| Formula | Space group | Case | Method | Remark | Result |
|---|---|---|---|---|---|
| SnGeSi$_{2}$O$_{8}$ | No. 47 | [100], [001] shear strain component = +0.75% | rigid-ion Morse (force field) | - | energy relative to the unstrained cell 0.161 meV/atom; shear stress 0.725 GPa |
| RbAu$_{3}$BrICl$_{2}$ | No. 123 | - | PET-OMat-S (machine-learned potential) | doubtful: it relaxed to a cell whose proportions differ from the given one's by over 8% | formation energy -0.36 eV/atom |
| Mo$_{2}$S$_{2}$TeSe | No. 156 | +0.5% [11$\bar{2}$0] uniaxial strain | rev-vdW-DF2 | - | lattice constant a 3.292 Å; lattice constant c 25.70 Å; density 6.352 g/cm³; mean distance to the nearest neighbour 2.491 Å; shortest distance from Te to its first shell of neighbours 2.714 Å; longest distance from Te to its first shell of neighbours 2.718 Å |
| CdZnO2 | P3m1 | on the lattice of MgZnO2 | LDA | - | theoretical band gap 0.00 eV |
| CdSnO2 | - | sheet, on the lattice of PbSnO2 | GGA-PBE | - | electron affinity 3.17 eV |
| Na$_{2}$CoGaO$_{4}$ | No. 164 | under 5 GPa | GGA-PBE | - | lattice constant a 2.944 Å; lattice constant c 10.51 Å; density 5.021 g/cm³; mean distance to the nearest neighbour 2.071 Å; shortest distance from Co to its first shell of neighbours 1.952 Å; longest distance from Co to its first shell of neighbours 1.952 Å |
| SiIn | No. 119 | under 1 GPa | PW91 | - | theoretical band gap 0.00 eV |
| CrF2 | P21/c | - | GGA-PBE | - | theoretical band gap 0.70 eV |
| AuGa$_{3}$ | No. 225 | - | PBE+D3(BJ) | - | formation energy -0.04 eV/atom |
| Sr$_{2}$ZrRuO$_{6}$ | No. 87 | - | GGA-PBEsol | - | density 6.019 g/cm³; mean distance to the nearest neighbour 2.109 Å; lattice constant a 5.628 Å; lattice constant c 8.075 Å; mean distance from the Zr site to its 6 nearest neighbours 2.064 Å |
| Pr2O3 | P-3m1 | -1.5% uniaxial strain along [1-100] | SevenNet-0 (machine-learned potential) | - | energy relative to the unstrained cell 0.832 meV/atom; uniaxial stress, positive in tension -1.175 GPa |
| PtCoOSe | R3m | - | MACE-MPA-0 (machine-learned potential) | doubtful: it relaxed to a cell whose proportions differ from the given one's by over 8% | volume 14.9 Å³/atom |